Relaxed structures from a DFT study of Tc on Ga's site in GaAs (F-43m)

They can include metastable forms and reference structures, such as a clean host or a free molecule. Learned potentials proposed many of the starting structures, and made any amorphous part.

A periodic cell (As108Ga107Tc, charge +1, net moment 1 μB), relaxed in HSE06:
216
Lattice="0 0 -17.0037 17.0042 0 0 0 -17.0043 0" pbc="T T T"
Ga 14.164 -14.164 -16.971
Ga 11.342 -11.342 -17
Ga 5.663 -5.663 -17
Ga 2.841 -2.841 -16.972
Tc 0.01 -0.009 -16.994
As 1.388 -15.615 -15.61
As 7.087 -15.587 -15.586
As 12.741 -15.587 -15.585
As 4.241 -12.763 -15.582
As 9.917 -12.752 -15.588
As 15.587 -12.742 -15.585
As 1.417 -9.916 -15.586
As 7.081 -9.922 -15.587
As 12.752 -9.917 -15.588
As 4.251 -7.086 -15.587
As 9.923 -7.081 -15.587
As 15.587 -7.087 -15.586
As 1.416 -4.261 -15.584
As 7.086 -4.251 -15.587
As 12.763 -4.241 -15.582
As 4.261 -1.416 -15.584
As 9.916 -1.417 -15.586
As 15.615 -1.387 -15.61
Ga 14.161 -16.98 -14.161
Ga 5.67 -14.175 -14.17
Ga 11.328 -14.163 -14.164
Ga 16.979 -14.161 -14.16
Ga 2.83 -11.334 -14.17
Ga 8.501 -11.335 -14.17
Ga 14.163 -11.328 -14.164
Ga 0 -8.502 -14.167
Ga 5.669 -8.503 -14.169
Ga 11.335 -8.501 -14.17
Ga 2.841 -5.675 -14.163
Ga 8.503 -5.669 -14.169
Ga 14.175 -5.67 -14.17
Ga 0.021 -2.843 -14.16
Ga 5.675 -2.841 -14.163
Ga 11.334 -2.83 -14.17
Ga 2.843 -0.021 -14.16
Ga 8.502 0 -14.168
As 4.246 -15.585 -12.754
As 9.918 -15.587 -12.752
As 1.419 -12.759 -12.756
As 7.083 -12.754 -12.755
As 12.751 -12.751 -12.752
As 4.25 -9.921 -12.754
As 9.918 -9.918 -12.754
As 15.587 -9.918 -12.752
As 1.417 -7.086 -12.752
As 7.086 -7.086 -12.753
As 12.754 -7.083 -12.755
As 4.253 -4.253 -12.751
As 9.921 -4.25 -12.754
As 15.585 -4.246 -12.755
As 7.086 -1.417 -12.752
As 12.758 -1.419 -12.756
As 15.585 -15.585 -12.742
As 1.419 -1.419 -12.743
Ga 11.338 -16.999 -11.336
Ga 2.833 -14.172 -11.331
Ga 8.501 -14.17 -11.335
Ga 14.163 -14.163 -11.328
Ga 5.669 -11.336 -11.336
Ga 11.334 -11.334 -11.334
Ga 16.999 -11.338 -11.336
Ga 2.835 -8.503 -11.335
Ga 8.502 -8.502 -11.335
Ga 14.17 -8.501 -11.335
Ga 0.005 -5.667 -11.336
Ga 5.671 -5.671 -11.334
Ga 11.336 -5.669 -11.336
Ga 2.841 -2.841 -11.329
Ga 8.503 -2.835 -11.335
Ga 14.172 -2.833 -11.331
Ga 0.001 -0.001 -11.328
Ga 5.667 -0.005 -11.336
As 1.417 -15.587 -9.917
As 7.084 -15.588 -9.921
As 12.752 -15.587 -9.917
As 4.251 -12.753 -9.92
As 9.918 -12.753 -9.919
As 15.586 -12.752 -9.917
As 1.417 -9.921 -9.921
As 7.085 -9.919 -9.92
As 12.753 -9.918 -9.919
As 4.251 -7.086 -9.919
As 9.919 -7.085 -9.92
As 15.588 -7.084 -9.921
As 1.418 -4.252 -9.917
As 7.086 -4.251 -9.919
As 12.753 -4.251 -9.92
As 4.252 -1.418 -9.917
As 9.921 -1.417 -9.921
As 15.587 -1.417 -9.917
Ga 0 -14.169 -8.502
Ga 5.671 -14.169 -8.503
Ga 11.334 -14.169 -8.5
Ga 2.835 -11.335 -8.502
Ga 8.502 -11.335 -8.502
Ga 14.169 -11.334 -8.5
Ga -0.001 -8.503 -8.501
Ga 5.669 -8.502 -8.502
Ga 11.335 -8.502 -8.502
Ga 2.835 -5.67 -8.502
Ga 8.502 -5.669 -8.502
Ga 14.169 -5.671 -8.503
Ga 0 -2.836 -8.502
Ga 5.67 -2.836 -8.502
Ga 11.335 -2.835 -8.502
Ga 2.836 0 -8.502
Ga 8.503 0.001 -8.501
Ga 14.169 0 -8.502
As 4.252 -15.587 -7.088
As 9.922 -15.588 -7.082
As 15.587 -15.587 -7.088
As 1.417 -12.752 -7.088
As 7.086 -12.753 -7.086
As 12.753 -12.753 -7.084
As 4.251 -9.918 -7.085
As 9.919 -9.919 -7.085
As 15.588 -9.922 -7.082
As 1.417 -7.083 -7.083
As 7.085 -7.085 -7.085
As 12.753 -7.086 -7.086
As 4.251 -4.251 -7.085
As 9.918 -4.251 -7.085
As 15.586 -4.252 -7.088
As 1.417 -1.417 -7.088
As 7.083 -1.417 -7.083
As 12.752 -1.417 -7.087
Ga 5.667 -16.999 -5.668
Ga 2.842 -14.162 -5.676
Ga 8.504 -14.169 -5.669
Ga 14.172 -14.172 -5.671
Ga 0.004 -11.339 -5.666
Ga 5.671 -11.334 -5.67
Ga 11.336 -11.336 -5.668
Ga 2.835 -8.501 -5.669
Ga 8.502 -8.502 -5.669
Ga 14.169 -8.504 -5.669
Ga 5.669 -5.669 -5.668
Ga 11.334 -5.671 -5.67
Ga 16.999 -5.667 -5.667
Ga 2.833 -2.833 -5.674
Ga 8.501 -2.835 -5.668
Ga 14.162 -2.842 -5.676
Ga 0 0 -5.677
Ga 11.339 -0.004 -5.666
As 1.419 -15.584 -4.263
As 7.086 -15.587 -4.252
As 4.253 -12.751 -4.253
As 1.416 -9.917 -4.252
As 7.086 -9.918 -4.25
As 9.918 -7.086 -4.25
As 15.587 -7.086 -4.252
As 12.751 -4.253 -4.253
As 9.917 -1.416 -4.252
As 15.584 -1.419 -4.263
As 12.761 -15.586 -4.247
As 9.921 -12.754 -4.25
As 15.586 -12.761 -4.246
As 12.754 -9.921 -4.25
As 4.25 -7.083 -4.25
As 7.083 -4.25 -4.25
As 1.419 -4.245 -4.249
As 4.245 -1.419 -4.25
Ga 2.843 -16.978 -2.846
Ga 0.023 -14.165 -2.841
Ga 5.676 -14.163 -2.841
Ga 11.336 -14.174 -2.834
Ga 2.841 -11.328 -2.841
Ga 8.504 -11.335 -2.834
Ga 14.174 -11.336 -2.834
Ga 0 -8.502 -2.836
Ga 5.67 -8.501 -2.834
Ga 11.335 -8.504 -2.834
Ga 2.83 -5.669 -2.834
Ga 8.5 -5.67 -2.834
Ga 14.163 -5.676 -2.841
Ga 5.67 -2.83 -2.834
Ga 11.328 -2.841 -2.841
Ga 16.978 -2.843 -2.846
Ga 8.502 0 -2.836
Ga 14.165 -0.023 -2.84
As 4.263 -15.588 -1.42
As 9.916 -15.587 -1.418
As 15.63 -15.631 -1.385
As 7.087 -12.752 -1.417
As 12.765 -12.765 -1.421
As 1.416 -12.741 -1.421
As 4.252 -9.917 -1.417
As 9.923 -9.923 -1.415
As 15.587 -9.917 -1.418
As 1.417 -7.087 -1.418
As 7.081 -7.081 -1.415
As 12.752 -7.087 -1.417
As 9.917 -4.252 -1.417
As 15.588 -4.263 -1.42
As 4.241 -4.241 -1.421
As 1.384 -1.384 -1.401
As 7.087 -1.417 -1.418
As 12.741 -1.416 -1.421
Ga 2.844 -14.16 -0.036
Ga 8.502 -14.17 0
Ga 0 -11.326 0
Ga 5.664 -11.341 -0.005
Ga 2.836 -8.502 0
Ga 8.503 -8.503 -0.001
Ga 14.17 -8.502 0
Ga 0.001 -5.678 0.001
Ga 11.341 -5.664 -0.005
Ga 8.502 -2.836 0
Ga 14.16 -2.844 -0.036
Ga 5.678 -0.001 0.001
Ga 11.325 0 0

A periodic cell (As108Ga107Tc), relaxed in HSE06:
216
Lattice="0 0 -17.0037 17.0042 0 0 0 -17.0043 0" pbc="T T T"
Ga 14.176 -14.176 -17
Ga 2.831 -2.831 -17
Tc 0.005 -0.005 -16.999
As 1.385 -15.619 -15.619
As 7.085 -15.588 -15.588
As 12.75 -15.585 -15.586
As 4.246 -12.757 -15.587
As 9.919 -12.753 -15.587
As 15.585 -12.75 -15.586
As 1.416 -9.919 -15.588
As 7.083 -9.921 -15.587
As 12.753 -9.919 -15.587
As 4.251 -7.086 -15.587
As 9.921 -7.083 -15.587
As 15.588 -7.085 -15.588
As 1.418 -4.253 -15.586
As 7.086 -4.251 -15.587
As 12.757 -4.246 -15.587
As 4.253 -1.418 -15.586
As 9.919 -1.416 -15.588
As 15.619 -1.385 -15.619
Ga 14.175 -16.998 -14.175
Ga 5.668 -14.172 -14.171
Ga 11.335 -14.169 -14.169
Ga 16.998 -14.174 -14.174
Ga 2.833 -11.337 -14.171
Ga 8.502 -11.337 -14.17
Ga 14.169 -11.335 -14.169
Ga 0 -8.502 -14.17
Ga 5.668 -8.502 -14.17
Ga 11.337 -8.502 -14.17
Ga 2.835 -5.669 -14.169
Ga 8.503 -5.668 -14.17
Ga 14.172 -5.668 -14.171
Ga 0.004 -2.831 -14.173
Ga 5.669 -2.835 -14.169
Ga 11.337 -2.833 -14.171
Ga 2.831 -0.004 -14.173
Ga 8.502 0 -14.17
As 4.248 -15.588 -12.756
As 9.919 -15.587 -12.753
As 1.417 -12.757 -12.758
As 7.084 -12.754 -12.754
As 12.753 -12.753 -12.753
As 4.25 -9.92 -12.754
As 9.919 -9.919 -12.753
As 15.587 -9.919 -12.753
As 1.417 -7.085 -12.753
As 7.085 -7.085 -12.753
As 12.754 -7.084 -12.754
As 4.251 -4.251 -12.753
As 9.92 -4.25 -12.754
As 15.588 -4.248 -12.756
As 1.418 -1.418 -12.751
As 7.085 -1.417 -12.753
As 12.757 -1.417 -12.758
As 15.586 -15.586 -12.75
Ga 11.339 -17.002 -11.338
Ga 2.833 -14.172 -11.337
Ga 8.502 -14.171 -11.336
Ga 14.169 -14.169 -11.335
Ga 5.668 -11.337 -11.336
Ga 11.336 -11.336 -11.336
Ga 17.002 -11.339 -11.338
Ga 2.834 -8.502 -11.336
Ga 8.502 -8.502 -11.336
Ga 14.171 -8.502 -11.336
Ga 0.002 -5.667 -11.338
Ga 5.668 -5.668 -11.336
Ga 11.337 -5.668 -11.336
Ga 2.835 -2.835 -11.335
Ga 8.503 -2.834 -11.336
Ga 14.172 -2.833 -11.337
Ga 0.001 -0.001 -11.337
Ga 5.667 -0.002 -11.338
As 1.416 -15.588 -9.919
As 7.084 -15.589 -9.92
As 12.753 -15.587 -9.919
As 4.25 -12.754 -9.92
As 9.919 -12.754 -9.919
As 15.587 -12.753 -9.919
As 1.417 -9.921 -9.921
As 7.085 -9.919 -9.919
As 12.753 -9.919 -9.919
As 4.251 -7.085 -9.919
As 9.919 -7.085 -9.919
As 15.588 -7.084 -9.92
As 1.417 -4.251 -9.919
As 7.085 -4.251 -9.919
As 12.754 -4.25 -9.92
As 4.251 -1.417 -9.919
As 9.921 -1.417 -9.921
As 15.588 -1.416 -9.919
Ga 0 -14.171 -8.502
Ga 5.669 -14.171 -8.503
Ga 11.336 -14.171 -8.501
Ga 2.834 -11.337 -8.502
Ga 8.502 -11.336 -8.502
Ga 14.171 -11.336 -8.501
Ga 0 -8.503 -8.501
Ga 5.668 -8.502 -8.502
Ga 11.336 -8.502 -8.502
Ga 2.834 -5.668 -8.502
Ga 8.502 -5.668 -8.502
Ga 14.171 -5.668 -8.503
Ga 0 -2.834 -8.502
Ga 5.668 -2.834 -8.502
Ga 11.337 -2.834 -8.502
Ga 2.834 0 -8.502
Ga 8.503 0 -8.501
Ga 14.171 0 -8.502
As 4.251 -15.587 -7.086
As 9.921 -15.588 -7.083
As 15.588 -15.588 -7.085
As 1.417 -12.753 -7.086
As 7.085 -12.754 -7.086
As 12.754 -12.754 -7.084
As 4.251 -9.919 -7.086
As 9.919 -9.919 -7.085
As 15.588 -9.921 -7.083
As 1.417 -7.083 -7.084
As 7.085 -7.085 -7.085
As 12.753 -7.085 -7.086
As 4.25 -4.25 -7.085
As 9.919 -4.251 -7.086
As 15.587 -4.251 -7.086
As 1.416 -1.416 -7.086
As 7.083 -1.417 -7.084
As 12.753 -1.417 -7.086
Ga 5.666 -17.002 -5.665
Ga 2.835 -14.169 -5.669
Ga 8.503 -14.171 -5.668
Ga 14.172 -14.172 -5.667
Ga 0.001 -11.339 -5.665
Ga 5.669 -11.336 -5.668
Ga 11.337 -11.337 -5.668
Ga 2.834 -8.502 -5.668
Ga 8.502 -8.502 -5.668
Ga 14.171 -8.503 -5.668
Ga 5.668 -5.668 -5.668
Ga 11.336 -5.668 -5.668
Ga 17.002 -5.666 -5.665
Ga 2.833 -2.833 -5.668
Ga 8.502 -2.834 -5.668
Ga 14.169 -2.835 -5.669
Ga 0 0 -5.667
Ga 11.34 -0.001 -5.665
As 1.418 -15.585 -4.254
As 7.086 -15.587 -4.251
As 4.251 -12.753 -4.252
As 9.92 -12.754 -4.251
As 1.417 -9.919 -4.251
As 7.085 -9.919 -4.251
As 12.754 -9.92 -4.251
As 4.25 -7.084 -4.251
As 9.919 -7.085 -4.251
As 15.587 -7.086 -4.251
As 7.084 -4.25 -4.251
As 12.753 -4.251 -4.252
As 9.919 -1.417 -4.251
As 15.585 -1.418 -4.254
As 12.758 -15.588 -4.246
As 15.588 -12.758 -4.246
As 1.417 -4.246 -4.247
As 4.246 -1.417 -4.247
Ga 2.83 -16.998 -2.83
Ga 0.004 -14.176 -2.828
Ga 5.669 -14.169 -2.835
Ga 11.338 -14.172 -2.833
Ga 2.835 -11.335 -2.835
Ga 8.503 -11.336 -2.834
Ga 14.172 -11.338 -2.833
Ga 0 -8.502 -2.834
Ga 5.669 -8.502 -2.834
Ga 11.336 -8.503 -2.834
Ga 2.833 -5.668 -2.833
Ga 8.502 -5.669 -2.834
Ga 14.169 -5.669 -2.835
Ga 5.668 -2.833 -2.832
Ga 11.335 -2.835 -2.835
Ga 16.998 -2.83 -2.83
Ga 8.502 0 -2.834
Ga 14.176 -0.004 -2.828
As 4.254 -15.586 -1.419
As 9.919 -15.588 -1.417
As 15.624 -15.625 -1.38
As 1.418 -12.75 -1.419
As 7.086 -12.753 -1.418
As 12.758 -12.758 -1.417
As 4.251 -9.919 -1.418
As 9.921 -9.921 -1.416
As 15.587 -9.919 -1.417
As 1.417 -7.085 -1.417
As 7.084 -7.084 -1.416
As 12.753 -7.086 -1.418
As 9.919 -4.251 -1.418
As 15.586 -4.254 -1.419
As 4.248 -4.248 -1.417
As 1.385 -1.385 -1.385
As 7.085 -1.417 -1.417
As 12.75 -1.418 -1.419
Ga 2.83 -14.174 -0.007
Ga 8.502 -14.171 0
Ga 0 -11.338 0
Ga 5.666 -11.339 -0.002
Ga 11.339 -11.339 0.001
Ga 2.834 -8.502 0
Ga 8.503 -8.503 -0.001
Ga 14.171 -8.502 0
Ga 0.001 -5.667 0
Ga 5.667 -5.667 0.002
Ga 11.339 -5.666 -0.002
Ga 8.502 -2.834 0
Ga 14.174 -2.83 -0.007
Ga 5.667 -0.001 0
Ga 11.338 0 0
